Computed values

Calculations on MoSiTa (space group P-62m, hexagonal) with DFT (r2SCAN) yield a N(E) within ~0.4 eV of E_F of 0.356 states/eV per atom. With DFT-PBEsol, we obtain for N₄VZr₃ (space group Pm-3m, cubic) (remark: not the ground state) a N(E) within ~0.4 eV of E_F of 0.466 states/eV per atom, a spin polarisation near the Fermi level of 27.19 %, a largest atomic spin magnetic moment of 1.487 μ_B and an enthalpy of mixing ΔH_mix from the Fm-3m end members ZrN and VN of 86.44 meV/atom. Calculations on neutral Cu at an interstitial site in F₆InMoZn (space group P312, trigonal) (simulation box of 27 atoms) with DFT (LDA) yield a total magnetic moment per cell of 8.064 μ_B and a largest atomic spin magnetic moment of 2.456 μ_B. With HSE06+D3(BJ), we obtain for a neutral Se antisite on the S site in ordered GaSe₀.₇₅S₀.₂₅ (space group Pmn2₁, orthorhombic) (simulation box of 32 atoms) a theoretical largest spacing between adjacent energy levels near the Fermi level of 1.994 eV and a theoretical energy of the lowest unoccupied state relative to the highest occupied state of 1.994 eV.